Simulation summary

According to r2SCAN+rVV10, Si2H7NS in Cc has a lattice constant a of 6.166 Å, a lattice constant b of 10.51 Å, a lattice constant c of 8.391 Å, a density of 1.388 g/cm³, a mean distance to the nearest neighbour of 1.376 Å and a β of the conventional cell of 105.9 °.
According to GGA-PBEsol, Hg3Zn3Se4Te2 in Cm (+0.8% biaxial strain in the (100) plane) has an energy relative to the unstrained cell of 0.694 meV/atom and a mean in-plane stress, positive in tension of 0.528 GPa.